DFT results

| Formula | Method | Remark | out-of-plane electronic dielectric constant of the film |
|---|---|---|---|
| RuO2(100) [P4_2/mnm] covered by BaF2(110) [Fm-3m] | r2SCAN+rVV10 | this method missed its lab check | 2.30 |
| Pm-3m LaAlO3(110), distorted by relaxation, on graphene | r2SCAN+rVV10 | this method missed its lab check | 4.47 |